r²SCAN run on AgZn2AlSe2S2 (Fmm2) finished: volume = 22.0 Å³ per atom
r²SCAN run on In3Ga2P4Sb (Cm) finished: volume = 25.1 Å³ per atom